first transition state in the aqueous cleavage of the Hf-N bond of Hf(OH)3-NHHf(OH)3 (a cluster model of the oxidised surface of a nitride of Hf) by H2O2 (keeping its O-O bond), 3 further explicit waters, etchant at 1 mol/L, a path on which the metal first binds the new group; at this point: Hf-O forms by ωB97M-V/SMD//B3LYP-D4 -> Hf–N(leaving group) Wiberg bond index 0.57, IAO-derived charge of the hafnium center 1.80 e, IAO charge on the leaving N -0.99 e, bond order (Wiberg) of the nascent Hf–O bond 0.08
aqueous HfF3-NHHf(OH)3, before any attack on the bond shown by the dash by ωB97M-V/SMD//B3LYP-D4 -> Hf–N(leaving group) Wiberg bond index 1.01, IAO-derived charge of the hafnium center 1.99 e, IAO charge on the leaving N -1.08 e, ε_HOMO -9.815 eV, E(LUMO) (may correspond to a diffuse state) 0.480 eV